First-principles data

compound	case	method	remark	result
amorphous oxide with a metal composition of In:Ga:Zn = 1:4:1	O atom (bonded to 1 In and 2 Ga; 2.36 Å from the defect) at an O vacancy (charge 0; the missing O was bonded to 2 Ga and 1 Zn; nearest metals Ga at 1.5 Å, Ga at 1.6 Å, Zn at 2.7 Å, Ga at 3.0 Å and Ga at 3.5 Å)	HSE06 on r2SCAN geometries	such values missed their lab check; a learned potential made the glass	quadrupole coupling C_Q of ¹⁷O 5.61 MHz
hexagonal gallium nitride	Al-for-Ga substitution paired with F in an interstitial position, charge 0, spin 1/2, about Cs symmetry, nucleus: Ga with 4 N at 1.88 to 1.95 Å, 1.88 Å from the atom with the most spin	DD-PBE0 on HSE06 geometries	this charge is never the stable one	quadrupole coupling eQVzz/h of ⁶⁹Ga 18.7 MHz; net spin on the atom (in its Voronoi cell) -0.004 electrons